CaMg14FeO16 (Pmmm) | r2SCAN+U+rVV10 | shear modulus μ 124 GPa | Young's modulus 297 GPa
K4CaBr6 (R-3c) | r2SCAN+rVV10 | shear modulus μ 9 GPa | Young's modulus 24 GPa